Computed values

a model fitted to full electron-phonon transport (PBEsol, on bands fitted to HSE06's) gives HgAs$_{2}$O$_{6}$ [P$\bar{3}$1m, #162] a peak directionally averaged thermoelectric power factor for electrons, predicted by a model fit to full matrix elements of 3.1 μW/(cm K²).
a model fitted to full electron-phonon transport (PBEsol, on bands fitted to HSE06's) predicts that Ag$_{2}$GaAlSe$_{4}$ [I$\bar{4}$, #82] has a peak directionally averaged thermoelectric power factor for electrons, predicted by a model fit to full matrix elements of 7.0 μW/(cm K²).